Calculations on sodium sulfhydrate [No. 5] with HSEsol yield a theoretical Eg (direct) of 4.262 eV.
With DFT-HSE06, we obtain for Cd6ZnSe7 [R3m] a theoretical Eg (direct) of 1.511 eV.
Calculations on Ti2Rh [No. 139] with AM05 (remark: without LO-TO splitting) yield a highest optical phonon frequency at Γ of 348 cm⁻¹.
Calculations on 2H-VTe2 [P63/mmc] with LDA (VWN) yield a net magnetization of 0.26 μB/atom.